Computed values

lanthanum yttrium silver arsenide (LaYAg<sub>2</sub>As<sub>4</sub>) (space group P4mm) / r²SCAN / unscreened plasma frequency 4.96 eV / root mean square (RMS) electron velocity on the Fermi surface 10.4 ×10⁵ m/s / ρ<sub>0λ</sub> product 23.2 ×10⁻¹⁶ Ω m² / minimum unscreened plasma frequency 0.84 eV / highest plasma frequency ω<sub>p</sub> in any direction 6.05 eV / electrical resistivity times electron mean free path (ρ·λ) for transport along the best axis 15.7 ×10⁻¹⁶ Ω m²
calcium palladium germanide (Ca<sub>2</sub>PdGe<sub>3</sub>) (space group P6/mmm) / r²SCAN / unscreened plasma frequency 3.30 eV / root mean square (RMS) electron velocity on the Fermi surface 6.55 ×10⁵ m/s / ρ<sub>0λ</sub> product 31.1 ×10⁻¹⁶ Ω m² / minimum unscreened plasma frequency 2.89 eV / highest plasma frequency ω<sub>p</sub> in any direction 4.01 eV / electrical resistivity times electron mean free path (ρ·λ) for transport along the best axis 19.6 ×10⁻¹⁶ Ω m²
Sc2Mg3Ag (space group Pmm2) / r²SCAN / unscreened plasma frequency 3.94 eV / root mean square (RMS) electron velocity on the Fermi surface 3.96 ×10⁵ m/s / ρ<sub>0λ</sub> product 13.8 ×10⁻¹⁶ Ω m² / minimum unscreened plasma frequency 3.43 eV / highest plasma frequency ω<sub>p</sub> in any direction 4.55 eV / electrical resistivity times electron mean free path (ρ·λ) for transport along the best axis 10.6 ×10⁻¹⁶ Ω m²
Ba<sub>7</sub>Bi<sub>2</sub>AsO<sub>2</sub> (space group I4/mmm) / r²SCAN+rVV10 / unscreened plasma frequency 1.79 eV / root mean square (RMS) electron velocity on the Fermi surface 3.26 ×10⁵ m/s / ρ<sub>0λ</sub> product 52.3 ×10⁻¹⁶ Ω m² / minimum unscreened plasma frequency 1.12 eV / highest plasma frequency ω<sub>p</sub> in any direction 2.05 eV / electrical resistivity times electron mean free path (ρ·λ) for transport along the best axis 40.5 ×10⁻¹⁶ Ω m²
copper nickel zirconium oxide (Cu<sub>3</sub>Ni<sub>4</sub>ZrO<sub>12</sub>) (space group Im-3) / r²SCAN+U / unscreened plasma frequency 1.70 eV / root mean square (RMS) electron velocity on the Fermi surface 2.51 ×10⁵ m/s / ρ<sub>0λ</sub> product 48.0 ×10⁻¹⁶ Ω m² / spin polarization P of the electric current 100 %
Cu2AgGa (space group Pmmn) / r²SCAN / unscreened plasma frequency 7.71 eV / root mean square (RMS) electron velocity on the Fermi surface 10.2 ×10⁵ m/s / ρ<sub>0λ</sub> product 8.81 ×10⁻¹⁶ Ω m² / minimum unscreened plasma frequency 6.80 eV / highest plasma frequency ω<sub>p</sub> in any direction 8.75 eV / electrical resistivity times electron mean free path (ρ·λ) for transport along the best axis 7.32 ×10⁻¹⁶ Ω m²
uranium chromium silicide (UCr<sub>2</sub>Si<sub>2</sub>) (space group I4/mmm) / r²SCAN / unscreened plasma frequency 1.99 eV / root mean square (RMS) electron velocity on the Fermi surface 1.73 ×10⁵ m/s / ρ<sub>0λ</sub> product 29.6 ×10⁻¹⁶ Ω m² / minimum unscreened plasma frequency 1.63 eV / highest plasma frequency ω<sub>p</sub> in any direction 2.14 eV / electrical resistivity times electron mean free path (ρ·λ) for transport along the best axis 24.7 ×10⁻¹⁶ Ω m²
scandium platinum boride (Sc<sub>2</sub>PtB<sub>6</sub>) (space group Pbam) / r²SCAN / unscreened plasma frequency 2.26 eV / root mean square (RMS) electron velocity on the Fermi surface 2.69 ×10⁵ m/s / ρ<sub>0λ</sub> product 27.9 ×10⁻¹⁶ Ω m² / minimum unscreened plasma frequency 2.03 eV / highest plasma frequency ω<sub>p</sub> in any direction 2.56 eV / electrical resistivity times electron mean free path (ρ·λ) for transport along the best axis 21.9 ×10⁻¹⁶ Ω m²
intermetallic Ni<sub>2</sub>CuIn (space group Pmmn) / r²SCAN / unscreened plasma frequency 5.46 eV / root mean square (RMS) electron velocity on the Fermi surface 5.79 ×10⁵ m/s / ρ<sub>0λ</sub> product 9.86 ×10⁻¹⁶ Ω m² / minimum unscreened plasma frequency 4.83 eV / highest plasma frequency ω<sub>p</sub> in any direction 5.89 eV / electrical resistivity times electron mean free path (ρ·λ) for transport along the best axis 8.14 ×10⁻¹⁶ Ω m²
Hf5N4 (space group R-3m) / r²SCAN / unscreened plasma frequency 3.57 eV / root mean square (RMS) electron velocity on the Fermi surface 3.68 ×10⁵ m/s / ρ<sub>0λ</sub> product 15.9 ×10⁻¹⁶ Ω m² / minimum unscreened plasma frequency 3.48 eV / highest plasma frequency ω<sub>p</sub> in any direction 3.62 eV / electrical resistivity times electron mean free path (ρ·λ) for transport along the best axis 15.8 ×10⁻¹⁶ Ω m²
scandium molybdenum gallium carbide (Sc<sub>4</sub>Mo<sub>2</sub>Ga<sub>3</sub>C<sub>3</sub>) (space group C2/c) / r²SCAN / unscreened plasma frequency 2.91 eV / root mean square (RMS) electron velocity on the Fermi surface 3.64 ×10⁵ m/s / ρ<sub>0λ</sub> product 22.8 ×10⁻¹⁶ Ω m² / minimum unscreened plasma frequency 1.62 eV / highest plasma frequency ω<sub>p</sub> in any direction 3.38 eV / electrical resistivity times electron mean free path (ρ·λ) for transport along the best axis 17.3 ×10⁻¹⁶ Ω m²
Ba<sub>2</sub>Au<sub>4</sub>GeSb<sub>3</sub> (space group P-4m2) / r²SCAN+rVV10 / unscreened plasma frequency 3.52 eV / root mean square (RMS) electron velocity on the Fermi surface 6.21 ×10⁵ m/s / ρ<sub>0λ</sub> product 26.6 ×10⁻¹⁶ Ω m² / minimum unscreened plasma frequency 2.59 eV / highest plasma frequency ω<sub>p</sub> in any direction 3.90 eV / electrical resistivity times electron mean free path (ρ·λ) for transport along the best axis 21.7 ×10⁻¹⁶ Ω m²